Computed values

| compound | space group | theory | mean distance from the Hg site to its 4 nearest neighbours [Å] |
|---|---|---|---|
| zinc mercury sulfide (Zn<sub>3</sub>Hg<sub>5</sub>S<sub>8</sub>) | No. 6 | HSE06 | 2.553 |
| Cd<sub>5</sub>HgS<sub>5</sub>Se | No. 8 | r2SCAN | 2.591 |